r²SCAN gives As on Si's site next to Cl on C's site in 4H-SiC (space group P63mc) (4H polytype, charge +1, Cs symmetry) an interatomic distance d_Cl–Si from the defect Cl, averaged over 2 adjacent Si atoms of 2.201 Å and a net μ_spin of 1 μB.